First-principles data

With r2SCAN, we obtain for Sr3Al3Si2 (Cmcm) a reflectance at 450 nm of 46 %, a reflectance at 550 nm of 43 %, a reflectance at 633 nm of 43 % and a reflectance at 650 nm of 43 %.